HISS predicts that 2H-NbS2 [P63/mmc] (remark: doubtful: the cells may differ in a second way, such as a distortion that only some of them made, so their differences needn't come from the stated change) has a DOS within ~0.4 eV of E_F of 0.604 states/eV per atom.

r²SCAN predicts that a neutral aluminum antisite on the gallium site (Al_Ga) (next to 1 Al, 8 Ga and 3 Y) in orthorhombic YGa₄Al [#51] (48-site supercell) has a DOS within ~0.4 eV of E_F of 0.341 states/eV per atom.

GGA-PBEsol predicts that Zr4Bi3 [I-43d] has a DOS within ~0.4 eV of E_F of 0.779 states/eV per atom.

GGA-PBEsol gives orthorhombic Fe₅Sb₃As [#44] a DOS within ~0.4 eV of E_F of 0.878 states/eV per atom, an electron spin polarization in an energy window around E_F of -33.68 %, a largest atomic spin magnetic moment of 2.115 μB and a Fe₅Sb₄–Fe₅As₄ mixing energy (Imm2 endmembers as reference) of 20.51 meV/atom.

r2SCAN+SOC gives hexagonal BaAuSn [#194] a DOS within ~0.4 eV of E_F of 0.782 states/eV per atom.

GGA-PBEsol gives tetragonal TiTa₂Mo₃ [#123] a DOS within ~0.4 eV of E_F of 1.057 states/eV per atom.

AM05 predicts that a sulfur atom occupying a bromine lattice site (S_Br) in cubic Cs₂MoBr₆ [#225] (substitution level 1/24) has a DOS within ~0.4 eV of E_F of 0.374 states/eV per atom, an electron spin polarization in an energy window around E_F of 97.53 %, a total spin moment m_s of the cell of 7.001 μB and a largest atomic spin magnetic moment of 1.741 μB.

r²SCAN predicts that cubic MoN (molybdenum mononitride) [#221] has a DOS within ~0.4 eV of E_F of 0.350 states/eV per atom.